Calculated properties

| Formula | Case | Functional | Remark | lg(r_net / s⁻¹) per site, competing pathways excluded, T = 150 °C | lg(r_net / s⁻¹) per site, competing pathways excluded, T = 250 °C | lg(r_net / s⁻¹) per site, competing pathways excluded, T = 350 °C |
|---|---|---|---|---|---|---|
| amorphous HfO2 with 6.7×10¹⁴ OH/cm² | reaction O-H* + ZrCp(NMe2)3 → O-Zr(C5H5)(NMe2)2* + HNMe2 (ZrCp(NMe2)3 = (cyclopentadienyl)tris(dimethylamido)zirconium) at a full inhibitor layer of aniline (bound by aniline + OH* → C6H6N* + H2O; 4.2 per nm²), 1.19 nm² surface unit cell, gas-phase pressure of 10 Pa | transition-state theory on r²SCAN+rVV10 | not checked against measurements; a surface atom is drawn up, over an unknown barrier; from a constrained structure, not a true saddle; one patch of a glass that a learned potential made; with estimated vibrations | -22.7 | -19.4 | -17.1 |